DFT-PBEsol gives rock-salt strontium selenide [Fm3̄m] (+3% biaxial strain in the (001) plane) (remark: doubtful) an electron effective mass of 0.40 mₑ. r2SCAN+rVV10 predicts that ordered W₀.₂₅Mo₀.₇₅O₂ [P6̄m2] (+2% uniaxial strain along [1-100]) has an electron effective mass of 0.64 mₑ. rev-vdW-DF2 gives alpha-BeCl2 [Ibam] (+4.5% uniaxial strain along [001], other dimensions held) an electron effective mass of 0.43 mₑ. DFT-PBEsol predicts that ordered Cd₀.₈Zn₀.₂Se [I4̄m2] has an electron effective mass of 0.06 mₑ.